Computed values

Calculations on a surface Hf atom (bonded to 6 O, and to O of the adsorbate; 1.1 Å below the adsorbate-free surface's top heavy atom) beside intact adsorbed iPrOH on hydroxylated monoclinic HfO2(001), with 7.6 bridging OH per nm² (coverage 0.95 per nm²) with r²SCAN ΔSCF on r²SCAN+rVV10 geometries (remark: its lab check passed, but had no case like this; less sure for a transition metal in a compound) yield a Hf 4f7/2 core-level shift with respect to the substrate line of 0.04 eV, an initial-state term of ΔEB(Hf 4f7/2) relative to the substrate line of -0.16 eV and a final-state component of the Hf 4f7/2 CLS (referenced to the substrate line) of 0.20 eV.